Calculated properties

Mo segregated at the fcc Ir Σ5 (310)[001] symmetric tilt GB, substituting for Ir, 1.07 solute atoms per nm²; LAK + Landauer transport (remark: the same calculation in r2SCAN missed its lab check on pure metals' clean boundaries; may not be converged); specific resistance added to the clean boundary's 0.043 fΩ m²; specific resistance 0.863 fΩ m²; mean electron reflection probability 63.5 %; Landauer conductance per area 0.7356 ×10¹⁵ S/m²
gaseous Sn(tBu)(NMe2)⁻, doublet, anion of: (tert-butyl)(dimethylamido)tin; ωB97X-D3(BJ); Sn-C distance (center to ligand) 2.266 Å; Sn-N distance 2.165 Å; C-Sn-N angle 92 degrees
Br-transfer step from adsorbed MoO₂Br₂ to the Mo(110) surface, MoO₂Br₂* → MoO₂Br* + Br*; RPBE//rev-vdW-DF2 (remark: this method puts whole depositions too far uphill); reaction energy (each species adsorbed separately) -0.31 eV
amorphous Ga-Zn oxide (Ga:Zn = 1:2), O atom (bonded to 2 Ga and 1 Zn; 3.09 Å from the defect) at an O vacancy holding one H (charge -1; as H on metal; the missing O was bonded to 2 Ga and 1 Zn; nearest metals Zn at 1.6 Å, Ga at 1.8 Å, Zn at 3.0 Å, Ga at 3.2 Å and Zn at 3.3 Å); LAK on r2SCAN geometries (remark: such values missed their lab check; a learned potential made the glass; metals trap two of the electrons, and in HSE06 such forms are almost never as stable as charge +1); quadrupole coupling C_Q of ¹⁷O 3.95 MHz
a-InGaZnO₄ model prepared by cooling at 3 K/ps, Ga atom (bonded to 4 O; 3.44 Å from the defect) at interstitial H (charge +1; as a hydroxyl; nearest metals Ga at 2.3 Å, In at 2.5 Å, In at 2.8 Å, In at 3.1 Å and Zn at 3.2 Å); LAK on r2SCAN geometries (remark: such values missed their lab check; a learned potential made the glass; the sign means little, as η is near 1); quadrupole coupling C_Q of ⁷¹Ga -22.1 MHz
V_O defect in amorphous In-Ga-Zn oxide, In/Ga/Zn = 10/1/1, mean over sites, Fermi level at the conduction band minimum, against ½O2; DD-PBE0 (remark: a learned potential made the glass; not checked against measurements; some of its traps are shallow in r2SCAN, and may ionise in a larger cell); formation energy (charge 0) 3.27 eV
the gas-phase reaction Mg(OMe)2 + NH3 → Mg(NH2)(OMe) + MeOH; transition-state theory on ωB97M-V//PBE0-D3(BJ) (remark: not checked against measurements; the saddle lies below the separated products; the reactants first form a complex; the barrier from the reactants' complex may be much higher); log10 of the rate per molecule in s⁻¹ under 100 Pa of the co-reactant (200 °C) 1.7; log10 of the rate per molecule in s⁻¹ under 100 Pa of the co-reactant (300 °C) 2.8; log10 of the rate per molecule in s⁻¹ under 100 Pa of the co-reactant (400 °C) 3.6
amorphous TiO₂ with 4.1 OH/nm², reaction OH* + Hacac → acac* + H2O (Hacac = acetylacetone (enol)), 1.46 nm² cell, gas at 10 Pa; transition-state theory on optB88-vdW//r2SCAN+rVV10 (remark: not checked against measurements; one patch of a glass that a learned potential made; with estimated vibrations); Arrhenius activation energy of desorption of the gaseous product (250 °C) 1.04 eV; log10 of the rate constant of desorption of the gaseous product in s⁻¹ (250 °C) 6.3